Calculated properties

## Ag2HgSiTe2Se2 (C2, monoclinic)
r2SCANh results
magnetic moment per atom: 0.00 μB/atom

## Ni3Sn4 (C2/m)
PBEsol results
magnetic moment per atom: 0.00 μB/atom

## SiBrCl2 (C2/m, monoclinic)
r2SCAN results
magnetic moment per atom: 0.00 μB/atom

## Ta2S3 (P2_1/m, monoclinic)
r2SCAN+rVV10 results
magnetic moment per atom: 0.00 μB/atom